Simulation summary

Q: What does TASK give for MgAuSb (I-4m2) (with -2% equibiaxial strain applied parallel to (001))?
A: The electronic DOS in a window of about ±0.4 eV centered on the Fermi energy is 0.075 states/eV per atom.